According to r2SCAN+rVV10, Fm-3m LaH2(110) on Fm-3m RbCl(110) has a shortest interatomic distance across the interface of 2.83 Å and a potential step due to the interface dipole of 0.433 eV. At the r2SCAN+rVV10 with HSE06 band edges level, the trirutile ZnSb₂O₆ (100)/half-Heusler YPtSb (100) heterointerface shows a valence band offset (ZnSb₂O₆ relative to YPtSb) of -2.99 eV and a conduction band offset (ZnSb₂O₆ relative to YPtSb) of -0.819 eV. At the r2SCAN+rVV10 with HSE06 band edges level, the cubic ZnSe (110)/cubic CuBr (110) heterointerface shows a valence band offset (ZnSe relative to CuBr) of -0.381 eV and a conduction band offset (ZnSe relative to CuBr) of -0.226 eV. According to r2SCAN+rVV10, an orthorhombic Ir₂Si (010)/γ-Sr₂GeSe₄ (100) stack (remark: this method failed a lab check: work of separation) has a W_sep of 1.00 J/m^2.